Compound  System  Functional  Remark  Base-10 logarithm of the rate constant for desorption of the intact molecule in s⁻¹ at 150 °C
bare Ru(0001)  tricarbonyl(trimethylenemethane)ruthenium adsorbed on a full inhibitor layer of ethanol (bound by EtOH → C2H5O* + ½ H2; 5.7 per nm²), less one molecule per cell,, 1.57 nm² cell  transition-state theory on optB88-vdW//r2SCAN+rVV10  not checked against measurements; it binds more strongly between the inhibitors; with estimated vibrations  12.6